DFT results

Compound & Symmetry & System & Theory & 50% thermal conductivity accumulation frequency [cm⁻¹] & 90% thermal conductivity accumulation frequency [cm⁻¹] \\
\hline
monoclinic tantalum sulfide (TaS3) & P21/m & absolute temperature 600 K & r²SCAN+rVV10 & 35 & 127 \\
orthorhombic Li2MgGeO4 & Pmn21 & absolute temperature 300 K & r2SCAN meta-GGA & 89 & 260 \\
tetragonal Ba3GeS5 & I4/mcm & absolute temperature 300 K & r²SCAN+rVV10 & 36 & 137 \\
monoclinic Sr2ZnSbP & P21/m & absolute temperature 600 K & r²SCAN+rVV10 & 40 & 101 \\
rhombohedral scandium rhodium oxide (Sc3RhO6) & R-3 & absolute temperature 300 K & r2SCAN meta-GGA & 83 & 191 \\
EuCdB5O10 & P21/c & at 300 K & r2SCAN meta-GGA & 53 & 226 \\
ZnInPS & R3m & at 300 K & r2SCAN meta-GGA & 43 & 89 \\
orthorhombic magnesium titanium oxide (MgTi2O5) & Cmc21 & absolute temperature 300 K & r2SCAN meta-GGA & 73 & 267 \\
triclinic Na4SiO4 & P-1 & absolute temperature 300 K & r2SCAN meta-GGA & 71 & 207 \\
tetragonal CuPS3 & P42/mnm & absolute temperature 300 K & r2SCAN meta-GGA & 38 & 61 \\
Mg2Cd3TeS4 & I-4m2 & at 300 K & r²SCAN+rVV10 & 40 & 135 \\
rhombohedral lanthanum yttrium oxide (La3YO6) & R-3 & absolute temperature 300 K & r2SCAN meta-GGA & 48 & 116 \\
sudovikovite (PtSe2) & - & absolute temperature 600 K & r²SCAN+rVV10 & 73 & 129 \\
cubic zirconium tin oxide (Zr3SnO8) & P-43m & absolute temperature 600 K & r2SCAN meta-GGA & 132 & 346 \\
CeOs4B4 & P42/n & at 600 K & r2SCAN meta-GGA & 72 & 158 \\
LiTa3O8 & P21/c & at 300 K & r2SCAN meta-GGA & 46 & 123 \\
rutile ZnF2 & P42/mnm & at 300 K & r2SCAN meta-GGA & 88 & 203 \\
BaAlF5 & P212121 & at 600 K & r2SCAN meta-GGA & 47 & 340 \\
orthorhombic cesium manganese tin telluride (Cs2MnSnTe4) & Fddd & absolute temperature 300 K & r²SCAN+rVV10 & 25 & 177 \\
matlockite-type SmOCl & - & absolute temperature 600 K & r2SCAN meta-GGA & 87 & 428 \\
W2Te3Se & Pm & at 300 K & r²SCAN+rVV10 & 43 & 89 \\
hexagonal strontium gallium nitride (Sr6GaN5) & P63/mcm & absolute temperature 600 K & r2SCAN meta-GGA & 46 & 137 \\
NdAl3(BO3)4 & C2/c & at 300 K & r2SCAN meta-GGA & 99 & 288 \\
α-TiNI & - & absolute temperature 600 K & r²SCAN+rVV10 & 63 & 476 \\
orthorhombic Sc(TeO3)F & Pnna & absolute temperature 600 K & r2SCAN meta-GGA & 67 & 363 \\
Ca4RuO6 & R-3c & at 600 K & r2SCAN meta-GGA & 80 & 288 \\
GdAl3(BO3)4 & R32 & at 600 K & r2SCAN meta-GGA & 126 & 328 \\
zincblende BAs & - & absolute temperature 600 K & r2SCAN meta-GGA & 180 & 250 \\
monoclinic Sr(H2PO2)2 & C2/c & absolute temperature 300 K & r²SCAN+rVV10 & 55 & 130 \\
rhombohedral lanthanum bismuth sulfide (La3BiS6) & R-3 & absolute temperature 600 K & r²SCAN+rVV10 & 29 & 93 \\
AgMg2AlSe4 & I-42m & at 300 K & r²SCAN+rVV10 & 23 & 100 \\
monoclinic mercury molybdenum oxide (HgMoO4) & C2/c & absolute temperature 300 K & r2SCAN meta-GGA & 44 & 264 \\